compound; symmetry; system; functional; result
CoGaGe; #62; point defect Al_Co, 1 in every 8 substituted; HISS; electronic density of states near the Fermi level (within about 0.4 eV) 0.314 states/eV per atom
CaLaSe2; #141; neutral point defect V_Ca, simulation box of 32 atoms; r2SCAN meta-GGA; electronic density of states near the Fermi level (within about 0.4 eV) 0.381 states/eV per atom
Pd7BiAs2; #69; -; DFT (PBEsol); electronic density of states near the Fermi level (within about 0.4 eV) 0.506 states/eV per atom
ThSi2-type YSi2; #141; point defect Ag_Si, 1 in every 20 substituted; HSE06 hybrid DFT; electronic density of states near the Fermi level (within about 0.4 eV) 0.337 states/eV per atom
Hf2Ti3N4; #164; -; HSE06 hybrid DFT; electronic density of states near the Fermi level (within about 0.4 eV) 0.328 states/eV per atom
NbCrN; #129; neutral point defect V_Nb, simulation box of 24 atoms; HSE06 hybrid DFT; electronic density of states near the Fermi level (within about 0.4 eV) 0.280 states/eV per atom
NbRh; #51; point defect Pt_Rh (site 2 of 2), 1 in every 12 substituted; HSE06 hybrid DFT; electronic density of states near the Fermi level (within about 0.4 eV) 0.684 states/eV per atom
Ti2CrZn; P4/mmm; Ta substituting for Ti, 1 in 16; r2SCAN meta-GGA; electronic density of states near the Fermi level (within about 0.4 eV) 0.941 states/eV per atom
Yb2MnS4; #227; -; HSE06 hybrid DFT; "electronic density of states near the Fermi level (within about 0.4 eV) 0.004 states/eV per atom; max. atomic spin moment m_s 4.157 μ_B"
Pd5Al2; #2; neutral point defect V_Pd (13-fold site), simulation box of 28 atoms; DFT-LDA; electronic density of states near the Fermi level (within about 0.4 eV) 0.409 states/eV per atom
V2Ir3Al; #123; point defect Ge_Al, 1 in every 4 substituted; r²SCAN+SOC; electronic density of states near the Fermi level (within about 0.4 eV) 0.741 states/eV per atom
LaCuO3; #167; point defect Cl_Cu, 1 in every 8 substituted; WC; electronic density of states near the Fermi level (within about 0.4 eV) 0.185 states/eV per atom
Ti5InGa2; #140; neutral point defect Ti_Ga, simulation box of 32 atoms; r2SCAN meta-GGA; electronic density of states near the Fermi level (within about 0.4 eV) 1.122 states/eV per atom
Hf6NiTe2; #157; -; HSE06 hybrid DFT; electronic density of states near the Fermi level (within about 0.4 eV) 0.466 states/eV per atom
Ru2Co; #164; point defect Fe_Ru, 1 in every 18 substituted; DFT (PBEsol); "electronic density of states near the Fermi level (within about 0.4 eV) 1.320 states/eV per atom; spin polarization near E_F -4.89 %; max. atomic spin moment m_s 1.934 μ_B"
HfNi12Al3; P4/mmm; -; AM05; "electronic density of states near the Fermi level (within about 0.4 eV) 0.948 states/eV per atom; spin polarization near E_F -14.96 %; max. atomic spin moment m_s 0.199 μ_B"